1. PtAuSn6 in No. 148: PBEsol average DOS within approximately ±0.2 eV of the Fermi level 0.417 states/eV per atom
2. InAsSTe2 in No. 44: PBEsol (remark: doubtful) average DOS within approximately ±0.2 eV of the Fermi level 0.382 states/eV per atom
3. In5N3PAs in No. 160: rMS-RPBEl (remark: doubtful) average DOS within approximately ±0.2 eV of the Fermi level 0.075 states/eV per atom
4. blue gold (AuIn2), +5.4% [001]/[110] shear strain: r²SCAN (remark: doubtful: the k-mesh, or the interpolation on it, may be too coarse) average DOS within approximately ±0.2 eV of the Fermi level 0.336 states/eV per atom, ⟨v_F⟩ 11.59 10⁵ m/s
5. Ga2AsTe in P63/mmc: MS0 (remark: doubtful) average DOS within approximately ±0.2 eV of the Fermi level 0.386 states/eV per atom
6. InTa3Bi5 in No. 191, biaxially strained by -1% in the (10-10) plane: r²SCAN average DOS within approximately ±0.2 eV of the Fermi level 0.502 states/eV per atom, energy difference ΔE with respect to the unstrained lattice 1.552 meV per atom, mean in-plane stress (negative in compression) -0.857 GPa
7. ordered Sn0.4Si0.2Ge0.4 in No. 160, biaxially strained by +1.2% in the (0001) plane: r²SCAN average DOS within approximately ±0.2 eV of the Fermi level 0.061 states/eV per atom, energy difference ΔE with respect to the unstrained lattice 2.777 meV per atom, mean in-plane stress (negative in compression) 1.478 GPa
8. Ti2InTe4 in No. 10, at the lattice parameters of Zr2InTe4: r2SCAN+SOC average DOS within approximately ±0.2 eV of the Fermi level 0.867 states/eV per atom
9. CuMoFe2Pt4 in P4/mmm: TM average DOS within approximately ±0.2 eV of the Fermi level 0.592 states/eV per atom, spin polarisation in the vicinity of the Fermi level -14.14 %, maximum spin magnetic moment on a single atom 2.989 Bohr magnetons
10. VCuAl in No. 129, biaxially strained by -1% in the (100) plane: WC average DOS within approximately ±0.2 eV of the Fermi level 0.560 states/eV per atom
11. Heusler MnCo2Si in No. 225: PBEsol+SOC average DOS within approximately ±0.2 eV of the Fermi level 0.300 states/eV per atom, maximum spin magnetic moment on a single atom 2.930 Bohr magnetons, magnitude of the largest atomic orbital magnetic moment 0.027 Bohr magnetons [observed: ordered moment 3.6 μB (L21, for Mn)]
12. MnCr2SnSe6 in No. 146, at the lattice parameters of MnCr2GeSe6: PBEsol average DOS within approximately ±0.2 eV of the Fermi level 0.490 states/eV per atom, spin polarisation in the vicinity of the Fermi level 8.53 %, maximum spin magnetic moment on a single atom 3.142 Bohr magnetons
13. YTaGe in No. 129: HISS average DOS within approximately ±0.2 eV of the Fermi level 0.793 states/eV per atom
14. Co2CuAl3 in No. 123, biaxially strained by +0.75% in the (100) plane: AM05 average DOS within approximately ±0.2 eV of the Fermi level 0.418 states/eV per atom, energy difference ΔE with respect to the unstrained lattice 1.170 meV per atom, mean in-plane stress (negative in compression) 2.079 GPa
15. Co7Pd in P-6m2, +0.5% biaxial strain in the (10-10) plane: TM average DOS within approximately ±0.2 eV of the Fermi level 0.843 states/eV per atom, spin polarisation in the vicinity of the Fermi level -65.10 %, maximum spin magnetic moment on a single atom 1.728 Bohr magnetons
16. TaTi2SiC4 in No. 156, biaxially strained by -3% in the (10-10) plane: HSE06 average DOS within approximately ±0.2 eV of the Fermi level 0.186 states/eV per atom, energy difference ΔE with respect to the unstrained lattice 24.27 meV per atom, mean in-plane stress (negative in compression) -10.44 GPa
17. Pd4Ge in No. 2: r²SCAN average DOS within approximately ±0.2 eV of the Fermi level 0.472 states/eV per atom
18. NbAg3Zn2 in No. 123, at the lattice parameters of NbPd3Zn2: r²SCAN average DOS within approximately ±0.2 eV of the Fermi level 0.451 states/eV per atom
19. Ba2RhZnSe6 in No. 225: SOGGA11 (remark: doubtful) average DOS within approximately ±0.2 eV of the Fermi level 1.344 states/eV per atom
20. MnGa2 in I4/mmm: PBEsol+SOC average DOS within approximately ±0.2 eV of the Fermi level 0.482 states/eV per atom, maximum spin magnetic moment on a single atom 1.005 Bohr magnetons, magnitude of the largest atomic orbital magnetic moment 0.020 Bohr magnetons
21. ordered TiP0.5Sb0.5 in No. 194: r²SCAN average DOS within approximately ±0.2 eV of the Fermi level 0.357 states/eV per atom
22. LaAu2Cd2 in No. 139, at the lattice parameters of LaAu2Zn2: HSE06 average DOS within approximately ±0.2 eV of the Fermi level 0.505 states/eV per atom, Hill shear modulus 22.21 GPa, E_Hill 63.03 GPa, elastic stiffness c11 133.4 GPa, elastic stiffness c12 114.0 GPa, elastic stiffness c13 135.7 GPa
23. Bi3Se4 in No. 166, +1% strain applied along the [0001] axis: LDA average DOS within approximately ±0.2 eV of the Fermi level 0.384 states/eV per atom
24. Ni2In3 in No. 164, -1.2% strain applied along the [0001] axis: SG4 average DOS within approximately ±0.2 eV of the Fermi level 0.343 states/eV per atom, uniaxial stress (tension positive) -2.259 GPa
25. Mo5Ag3 in No. 35: r2SCAN+SOC average DOS within approximately ±0.2 eV of the Fermi level 0.670 states/eV per atom
26. AuCuAgSn in No. 40: v2-sregTM average DOS within approximately ±0.2 eV of the Fermi level 0.289 states/eV per atom
27. PdPtB in No. 10: PBEsol average DOS within approximately ±0.2 eV of the Fermi level 0.267 states/eV per atom
28. TaNbPd in No. 129: SCAN+rVV10 average DOS within approximately ±0.2 eV of the Fermi level 0.736 states/eV per atom
29. TiWAs2 in Pmc21: MS-B86bl average DOS within approximately ±0.2 eV of the Fermi level 0.374 states/eV per atom
30. VFeRhPt in No. 47: LDA (remark: doubtful) average DOS within approximately ±0.2 eV of the Fermi level 0.821 states/eV per atom, ⟨v_F⟩ 2.994 10⁵ m/s, spin polarisation in the vicinity of the Fermi level -28.00 %, maximum spin magnetic moment on a single atom 1.974 Bohr magnetons, magnetocrystalline anisotropy energy E_MCA (positive favors an easy axis) -0.705 meV per atom, magnetocrystalline anisotropy constant K (K > 0 for an easy axis) -8.890 MJ/m³
31. vanadium sesquisulfide in No. 167: r2SCAN-L average DOS within approximately ±0.2 eV of the Fermi level 0.708 states/eV per atom
32. SnReS4 in No. 12, at 6 GPa: HSE06 average DOS within approximately ±0.2 eV of the Fermi level 0.312 states/eV per atom, spin polarisation in the vicinity of the Fermi level 15.48 %, maximum spin magnetic moment on a single atom 0.812 Bohr magnetons